Calculated properties

Calculations on F6Fe4O (P42/nmc) with r²SCAN+U yield a mh* along c of 40 m_e.
Calculations on BaCuSbSe3 (Pbam) with r²SCAN+rVV10 yield a ΔE_hull of 0.0 meV atom⁻¹, a cohesive energy per atom of 3.88 eV per atom, a ρ of 5.54 g/cm³ and a formation energy per atom including spin-orbit coupling of -0.997 eV per atom.
Calculations on B12BrCs3H12 (R-3m) with DFT-r2SCAN yield a hole effective mass in the ab plane of 2.5 m_e and a mh* along c of 3.0 m_e.
Calculations on BaMoON2 (C2221) with DFT-r2SCAN yield an effective mass of holes in the b direction of 1.5 m_e, a hole eff. mass (a direction) of 2.0 m_e and a mh* along c of 2.9 m_e.
With DFT-r2SCAN, we obtain for CoRh5 (P4/mmm) an atomic volume of 13 Å^3/atom.
Calculations on uranyl chloride (Pnma) with DFT-r2SCAN yield a C44 of 20.3 GPa, a C55 of 21.5 GPa and a C66 of 11.1 GPa.
Calculations on Al3Sr2Zn5 (P-4m2) with DFT-r2SCAN yield an absorptive part of the interband relative permittivity at 0.5 eV of 67, an absorptive part of the interband relative permittivity at 0.75 eV of 42, an absorptive part of the interband relative permittivity at 1 eV of 27, an absorptive part of the interband relative permittivity at 1.25 eV of 16, an absorptive part of the interband relative permittivity at 1.5 eV of 18 and an absorptive part of the interband relative permittivity at 2 eV of 21.
With DFT-r2SCAN, we obtain for Cs2RbTlF4 (P2/m) a calculated bandgap of 4.5 eV.
With DFT-r2SCAN, we obtain for tin-119 Mössbauer spectra of HfPd9Sn2 (P4/mmm) a Sn IS vs. CaSnO3 or SnO2 of 1.72 mm/s, a quadrupole splitting ΔEQ of Sn of -0.04 mm/s, a principal component of the electric field gradient at the tin site of 0.51 ×10²¹ V/m² and a ηQ(Sn) of 0.00.
With DFT-r2SCAN, we obtain for Cu2GaZn2 (C2/m) a principal component of the electric field gradient at the copper site of -0.94 ×10²¹ V/m², a ηQ(Cu) of 0.68, a Cu NQCC (absolute value) of 4.99 MHz, a highest Cu NQR frequency of 2.68 MHz, a principal component of the electric field gradient at the zinc site of 0.98 ×10²¹ V/m² and a ηQ(Zn) of 0.53.
Calculations on SrNi5Sn3 (Cmcm) with DFT-r2SCAN yield a reflectivity (450 nm) of 44 %, a reflectivity (550 nm) of 52 %, a reflectivity (633 nm) of 56 % and a reflectivity (650 nm) of 57 %.
With r²SCAN+U, we obtain for CoO6Sr2Y (I4/mmm) a mean atomic spin moment of cobalt including its induced spin density of 2 μB.